DFT results

Hg5Mg2Te7 (Cm), neutral vacancy on the Te sublattice (site 1 of 7), 42-atom cell, μ_i = μ_i(pure element) / HSE06 (remark: doubtful: it includes the strain energy of another functional's geometry) / defect formation energy 2.69 eV
MgNi3 (P-4m2), neutral vacancy on the Ni sublattice (16-fold site), Mg-rich environment, 24 atoms per supercell / HSE06 (remark: doubtful: it includes the strain energy of another functional's geometry) / defect formation energy 0.93 eV
Ga4AlAs2Sb3 (Cm), neutral Ga-on-Sb antisite (site 2 of 3), 30-atom cell, from the pure elements / MACE-MPA-0 (machine-learned potential) / defect formation energy 0.75 eV
YNbO4 (yttrium niobate) (P2/c), neutral Nb interstitial, 24-atom cell, μ_i = μ_i(pure element) / WC (remark: doubtful: it includes the strain energy of another functional's geometry) / defect formation energy 2.49 eV
MnAuCu6 (P-6m2), neutral Mn-on-Cu antisite (site 1 of 2), 24-atom cell, from the pure elements / r2SCAN+rVV10 (remark: not the ground state) / defect formation energy 0.04 eV
ScPdAuAg (I-4m2), neutral Pd vacancy, 32-atom cell, from the pure elements / HSE06 (remark: doubtful: it includes the strain energy of another functional's geometry) / defect formation energy 2.17 eV
Fe4RhPd4 (I4/mmm), neutral Rh-on-Pd antisite, 27-atom cell, from the pure elements / r2SCAN / defect formation energy 0.03 eV
Mo3S4Se4W (Pmm2), neutral Mo-on-Se antisite (next to 3 Mo), 24-atom cell, μ_i = μ_i(pure element) / r2SCAN+rVV10 / defect formation energy 4.82 eV
MoNb2S8Zr (P3m1), neutral Mo-on-Nb antisite (site 2 of 2), 36-atom cell, μ_i = μ_i(pure element) / LDA (remark: doubtful: it includes the strain energy of another functional's geometry) / defect formation energy 0.59 eV
AgIn2Nb (P4/mmm), neutral vacancy on the In sublattice, 32-atom cell, μ_i = μ_i(pure element) / MACE-MPA-0 (machine-learned potential) / defect formation energy 1.30 eV
CdTe2Zn (R3m), neutral Cd-on-Te antisite (next to 3 Cd and 1 Zn), -3% equibiaxial strain in (0001) ∥ cubic {111}, supercell size: 28 atoms, pure elemental reservoirs / MACE-MPA-0 (machine-learned potential) / defect formation energy 1.22 eV
LaScAl2 (Fm-3m), neutral Al vacancy, 64-atom cell, from the pure elements / HSE06 (remark: doubtful: it includes the strain energy of another functional's geometry) / defect formation energy 1.11 eV
SrIn6Ga2 (P4/mmm), neutral H interstitial, 36-atom cell, from the pure elements / HSE06 (remark: doubtful: it includes the strain energy of another functional's geometry) / defect formation energy 0.77 eV
RbTlS (R3m), neutral Tl-on-Rb antisite, 36-atom cell, from the pure elements / PBEsol / defect formation energy 1.21 eV
RbNaCuAs (P21/m), neutral Xe interstitial, 32-atom cell, from the pure elements / PBEsol / defect formation energy 2.07 eV
FeMg2Pd9 (P4/mmm), neutral vacancy on the Fe sublattice, 48-atom cell, μ_i = μ_i(pure element) / PBEsol / defect formation energy 1.76 eV
Al3GaSb4 (P3m1), neutral vacancy on the Sb sublattice (site 1 of 4), 32-atom cell, μ_i = μ_i(pure element) / HSE06 (remark: doubtful: it includes the strain energy of another functional's geometry) / defect formation energy 3.80 eV
Cu3S3TaTe (R3m), neutral Ta interstitial, 32-atom cell, μ_i = μ_i(pure element) / HSE06 / defect formation energy 3.86 eV
Na3B20 (Cmmm), neutral B vacancy (site 4 of 6), 46-atom cell, B-rich / PET-OMat-S (machine-learned potential) / defect formation energy 3.37 eV
Al5GaSb6 (R3), neutral Ga-on-Al antisite (site 2 of 3), 48-atom cell, μ_i = μ_i(pure element) / HSE06 / defect formation energy 0.10 eV
NbSn2S6, neutral Sn vacancy in a sheet, 36-atom cell, from the pure elements / PET-OMAD-S (machine-learned potential) / defect formation energy 3.52 eV
Au3Ir3La8Rh (R-3m), neutral vacancy on the La sublattice (6-fold site), 30-atom cell, μ_i = μ_i(pure element) / MS0 (remark: doubtful: it includes the strain energy of another functional's geometry) / defect formation energy 3.49 eV
AgAu6Mg (P-6m2), neutral vacancy on the Au sublattice (site 2 of 2), 24-atom cell, μ_i = μ_i(pure element) / r2SCAN+SOC (remark: doubtful: it includes the strain energy of another functional's geometry) / defect formation energy 0.63 eV
Mo3Te8Ti (Cm), neutral vacancy on the Te sublattice (site 2 of 4), 24-atom cell, μ_i = μ_i(pure element) / rVV10 / defect formation energy 2.85 eV
Ag2Ca3Zn (Cmmm), neutral vacancy on the Ag sublattice, 24-atom cell, μ_i = μ_i(pure element) / r2SCAN+D4 / defect formation energy 0.72 eV
AuLaSSrTe2 (Cmcm), neutral vacancy on the S sublattice, 36-atom cell, μ_i = μ_i(pure element) / PET-OMat-S+D3(BJ) (machine-learned potential) / defect formation energy 2.78 eV
Ge5Si2C (Cm), neutral C vacancy, 32-atom cell, from the pure elements / PBEsol / defect formation energy -1.23 eV
MoNb3S7Se (R3m), neutral vacancy on the S sublattice (site 7 of 7), 36-atom cell, μ_i = μ_i(pure element) / HSE06 (remark: doubtful: it includes the strain energy of another functional's geometry) / defect formation energy 2.00 eV
MgPbSn2Te4 (P2/m), neutral Pb-on-Te antisite (next to 1 Mg, 2 Pb and 3 Sn), 32-atom cell, μ_i = μ_i(pure element) / GAM (remark: doubtful: it includes the strain energy of another functional's geometry) / defect formation energy 1.93 eV
Ag2Al7Mg3 (R-3m), neutral Al-on-Ag antisite, 48-atom cell, μ_i = μ_i(pure element) / r2SCAN / defect formation energy 0.55 eV
Ca2Rh3As (R-3m), neutral As-on-Rh antisite, 24-atom cell, from the pure elements / PBEsol / defect formation energy -0.08 eV
CuGaMg6O8 (P4/mmm), neutral vacancy on the Mg sublattice (site 1 of 3), 32-atom cell, μ_i = μ_i(pure element) / PET-MAD-S 1.6 (machine-learned potential) / defect formation energy 4.10 eV